{"formula": "H-covered Si(001)-2×1", "case": "band of the Si-H stretch of SiH2 bonded to two Si (the lower in wavenumber of 2 such; one mode per cell) at the reacting site before the step H* + H* → H2(g) (with one atom from each of two neighbouring top atoms that aren't dimerised (SiH-H and GeH-H); each site atom also has an outer H), 2.4 nm² cell", "xc": "DFT (PBEsol)", "remark": "not checked against measurements", "IR intensity per cell from the dynamic dipole normal to the surface [km/mol]": 3.9}
{"formula": "α-quartz SiO2(0001) with 9.7 geminal silanols per nm²", "case": "band of the bend of OH bonded to Si (mixed with the antisymmetric Si-O stretch of OH bonded to Si; motion of the slab's own bonds; the lower in wavenumber of 2 such; 5 modes per cell), 1.4 nm² cell", "xc": "r2SCAN+rVV10", "remark": "not checked against measurements", "IR intensity per cell from the dynamic dipole normal to the surface [km/mol]": 190}